According to HSE06 hybrid DFT, a Si atom (bonded to 4 Si at 2.38 to 2.47 Å; 0.9 Å into the Si from the interface) in a stack of SiO2/Si(001) interface (remark: one small model of the interface) has an IAO-derived net atomic charge q(Si) in the ground state of -0.12 e.